With DFT-r2SCAN, we obtain for lanthanum rhodium palladium antimonide (La2RhPd3Sb4) (P-4m2, #115) a mean interband ε2 from 800 to 2500 nm of 31.

Calculations on scandium gallium boride (Sc3GaB4) (Pmmm, #47) with DFT-r2SCAN yield a mean interband ε2 from 800 to 2500 nm of 23.

With DFT-r2SCAN, we obtain for CoNi6Pd (P4/mmm) a mean interband ε2 from 800 to 2500 nm of 40.

Calculations on cerium scandium antimonide (CeScSb) (I4/mmm, #139) with r2SCAN+rVV10 yield a mean interband ε2 from 800 to 2500 nm of 17.

With DFT-r2SCAN, we obtain for strontium gold gallium nitride (Sr2AuGaN) (P21/m, #11) a mean interband ε2 from 800 to 2500 nm of 18.

Calculations on titanium gallium carbide (Ti2GaC) (R3m, #160) with DFT-r2SCAN yield a mean interband ε2 from 800 to 2500 nm of 30.

With DFT-r2SCAN, we obtain for Sc3IrGa2AlGe2 (Amm2) a mean interband ε2 from 800 to 2500 nm of 13.

Calculations on LiPtAl2 intermetallic (Fm-3m, #225) with DFT-r2SCAN yield a mean interband ε2 from 800 to 2500 nm of 12.

Calculations on Ti2Ta2C3 (C2/m) with DFT-r2SCAN yield a mean interband ε2 from 800 to 2500 nm of 31.

With DFT-r2SCAN, we obtain for Ti2Sn (Cmcm) a mean interband ε2 from 800 to 2500 nm of 34.

With DFT-r2SCAN, we obtain for magnesium rhodium germanide (Mg2RhGe2) (P4/mbm, #127) a mean interband ε2 from 800 to 2500 nm of 8.9.

Calculations on tantalum cobalt arsenide (Ta6CoAs2) (P-62m, #189) with DFT-r2SCAN yield a mean interband ε2 from 800 to 2500 nm of 48.